| compound | space group | case | theory | cleavage energy E$_{cl}$ [J m⁻²] |
|---|---|---|---|---|
| 2H-SnS2 | P-3m1 | sheet, 2 layers | PET-OMat-S+D3(BJ) (machine-learned potential) | 0.3 |